First-principles data

Within ωB97M-V//ωB97X-D3(BJ), gaseous MnH(CO)4⁺ (quartet, cation of: tetracarbonylhydridomanganese) (remark: a ground state's spin is unsure) is found to have a sextet energy relative to the quartet (without ZPE) of 0.20 eV and an electronic energy of the doublet relative to the quartet of 0.24 eV.
The reaction SnCl2(g) → SnCl2* (addition to dangling bonds; the Sn atom bridges the two sites) at the two atoms of one dimer (bare Ge and bare Ge) on clean Si(001)-(2×1) (surface cell area 2.36 nm²) was studied in r²SCAN+rVV10 (remark: this method missed its lab check on barriers; no saddle was found), where its E_a from the start of the path equals 0.00 eV.
the gas-phase reaction InHF2 → InF2 + H was studied in a collision-limit estimate on r²SCAN-D4//PBE0-D3(BJ) (remark: not checked against measurements), where its maximum possible log10 k∞ at 200 °C, k∞ in s⁻¹ equals -13.9, its maximum possible log10 k∞ at 300 °C, k∞ in s⁻¹ equals -8.6 and its maximum possible log10 k∞ at 400 °C, k∞ in s⁻¹ equals -4.9.
The reaction H2O(g) + CH3* → OH* + CH4(g) (exchange with a surface group; the molecule's H atom bonds to the surface group's C atom, and the rest of the molecule stays on the surface) at a surface Ga atom on otherwise clean GaN(11-20) (hydrogen attached to an adjacent nitrogen atom, in-plane cell area 1.14 nm²) was studied in HSE06-D3(BJ)//r²SCAN+rVV10 (remark: not checked against measurements; the saddle covers only part of the step), where its activation energy E_a measured from the adsorbed state equals 1.39 eV, its barrier height measured from the separated reactants equals -0.13 eV and its overall ΔE‡ including the desorption step (greatest rise from any state to any that follows it) equals 1.47 eV.
the gas-phase dissociation BCl(NMe2)⁻ → BCl⁻ + NMe2 was studied in ωB97M-V//ωB97X-D3(BJ) (remark: not checked against measurements), where its ΔE of dissociation at 0 K equals 4.34 eV.
Within PBE0-D3(BJ)//ωB97X-D3(BJ), the electron-impact fragmentation of Sb(NH2)3 gas into the positive ion Sb(NH2)2⁺ and the negative ion NH2⁻ (remark: not checked against measurements) is found to have a thermodynamic threshold energy at 0 K of 8.72 eV.
H_i point defect near the interface of a-HfO2 on a-InGa3Zn2O8 (on the a-InGa3Zn2O8 side, 0.2 Å from interface 1, bonds: 1 O at charge +1, 1 Hf and 1 Zn at charge -1, Fermi level at the valence band maximum of a-InGa3Zn2O8, chemical potential from H2 molecules) was studied in DFT-HSE06 (remark: one site in one model; not checked against measurements), where its formation energy, charge state +1 equals -3.65 eV, its formation energy, charge state 0 equals 2.30 eV and its formation energy, charge state -1 equals 4.50 eV.
the dissociation of adsorbed SiH4 to adsorbed SiH3 and H on Sc/Si-terminated ScSi(010) (unit cell with c < a < b) was studied in RPBE//rev-vdW-DF2 (remark: not checked against measurements), where its energy change of the surface reaction, each species adsorbed on its own equals -0.31 eV.
the γ-surface point at 50% of the 1/3[1-100] slip vector on (0001) in a disordered hcp Ru0.667W0.333 alloy (in the absence of segregation) was studied in DFT-r2SCAN (remark: rough), where its fault-normal dilatation equals 0.07 Å.
Within DFT-r2SCAN, a Zn atom (bonded to 4 O at 1.89 to 2.48 Å) in amorphous InGaZnO4 with a low mass density of 4.75 g cm⁻³ (pristine structure from quench run 6) (remark: such values missed their lab check; a learned potential made the glass) is found to have a C_Q(⁶⁷Zn) of 41.9 MHz and an asymmetry parameter η of the electric field gradient tensor of 0.34.
Within ωB97X-D3(BJ), gaseous InMe2(OiPr)⁻ (doublet, anion of: isopropoxodimethylindium) is found to have a shortest In–C bond length (central atom to ligand) of 2.211 Å, a maximum In–C distance (central atom to ligand) of 2.224 Å, a distance between the indium and oxygen atoms of 2.106 Å, a C–In–C angle of 114 °, a smallest carbon–indium–oxygen angle of 102 ° and a widest angle at indium between In–C and In–O bonds of 104 °.
Within RPBE, NbAu2 (P6/mmm) (remark: not checked against measurements; the lattice has imaginary phonons at 295 K in one or more functionals) is found to have a Sharvin conductance per unit area through the (0001) plane of 0.599 ×10¹⁵ S/m², a Sharvin conductance per unit area through the (10-10) plane of 0.254 ×10¹⁵ S/m², a Sharvin conductance per unit area through the (11-20) plane of 0.259 ×10¹⁵ S/m², a Sharvin conductance per unit area through the (10-11) plane of 0.539 ×10¹⁵ S/m² and a mean ballistic G/A, averaged over all planes of 0.421 ×10¹⁵ S/m².